First-principles data

Compound  Method  Remark  Result
gas-phase reaction SiH2Cl2 → SiHCl2 + H  ωB97M(2)//PBE0-D3(BJ)  -  bond dissociation enthalpy, ΔH_298 386.2 kJ mol⁻¹
gas-phase release of a singly charged chlorine cation from WCl2Br⁺ to form WClBr  ωB97M-V//ωB97X-D3(BJ)  not checked against measurements; a ground state's spin is unsure  fragmentation energy at 0 K 9.21 eV